Calculated properties

compound	system	functional	remark	electron-impact total ionization cross section (TICS) at 70 eV [Å²]	electron-impact total ionization cross section (TICS) at 100 eV [Å²]	electron-impact total ionization cross section (TICS) at 200 eV [Å²]	electron-impact total ionization cross section (TICS) at 500 eV [Å²]	electron-impact total ionization cross section (TICS) at 1000 eV [Å²]
gaseous OsOF2	name: difluorooxoosmium	binary-encounter-Bethe (BEB) theory on G0W0 levels//ωB97X-D3(BJ)	not checked against measurements	8.67	8.97	7.89	5.05	3.18
gaseous In(OH)2	name: dihydroxoindium	binary-encounter-Bethe (BEB) theory on G0W0 levels//ωB97X-D3(BJ)	not checked against measurements	8.57	8.68	7.45	4.72	2.96
gaseous GaMe2(SH)	name: dimethyl(sulfanyl)gallium	binary-encounter-Bethe (BEB) theory on G0W0 levels//ωB97X-D3(BJ)	not checked against measurements	13.9	13.3	10.5	6.27	3.87
gaseous WHF3	name: trifluorohydridotungsten	binary-encounter-Bethe (BEB) theory on G0W0 levels//ωB97X-D3(BJ)	not checked against measurements	8.52	8.83	7.78	5.00	3.15
gaseous Se(NHMe)(NEtMe)	name: (ethylmethylamido)(methylamido)selenium	binary-encounter-Bethe (BEB) theory on Hartree-Fock orbitals with an ωB97M-V threshold	not checked against measurements	19.5	18.9	14.9	8.67	5.24
gaseous Se(tBu)Cl	name: (tert-butyl)chloroselenium	binary-encounter-Bethe (BEB) theory on G0W0 levels//ωB97X-D3(BJ)	not checked against measurements	19.6	18.7	14.4	8.20	4.92
gaseous Nb(O)Et3	name: triethyloxoniobium	binary-encounter-Bethe (BEB) theory on G0W0 levels//ωB97X-D3(BJ)	not checked against measurements	25.4	24.7	19.5	11.4	6.92
gaseous SbH2(OSiMe3)	name: dihydrido(trimethylsiloxo)antimony	binary-encounter-Bethe (BEB) theory on Hartree-Fock orbitals with an ωB97M-V threshold	not checked against measurements	17.9	17.2	13.4	7.74	4.66
gaseous BMeBr	name: bromo(methyl)boron	binary-encounter-Bethe (BEB) theory on G0W0 levels//ωB97X-D3(BJ)	not checked against measurements	9.50	8.96	6.78	3.84	2.29
gaseous Ru(allyl)2(CO)2	name: bis(allyl)dicarbonylruthenium	binary-encounter-Bethe (BEB) theory on G0W0 levels//ωB97X-D3(BJ)	not checked against measurements	28.9	28.3	22.8	13.6	8.28
gaseous Te(OEt)2	name: diethoxotellurium	binary-encounter-Bethe (BEB) theory on G0W0 levels//ωB97X-D3(BJ)	not checked against measurements	20.5	19.9	15.8	9.24	5.59
gaseous TiCl3(NH3)	name: amminetrichlorotitanium	binary-encounter-Bethe (BEB) theory on G0W0 levels//ωB97X-D3(BJ)	not checked against measurements	17.4	16.8	13.1	7.64	4.61
gaseous Sb(NH2)3	name: triamidoantimony	binary-encounter-Bethe (BEB) theory on G0W0 levels//ωB97X-D3(BJ)	not checked against measurements	13.4	12.8	10.0	5.82	3.51
gaseous MoHF2	name: difluorohydridomolybdenum	binary-encounter-Bethe (BEB) theory on G0W0 levels//ωB97X-D3(BJ)	not checked against measurements	7.68	7.85	6.77	4.28	2.68
gaseous SO(OH)	name: hydroxooxosulfur	binary-encounter-Bethe (BEB) theory on G0W0 levels//ωB97X-D3(BJ)	not checked against measurements	6.46	6.53	5.48	3.36	2.07
gaseous MgEt(OH)	name: ethyl(hydroxo)magnesium	binary-encounter-Bethe (BEB) theory on G0W0 levels//ωB97X-D3(BJ)	not checked against measurements	11.4	11.0	8.59	4.99	3.01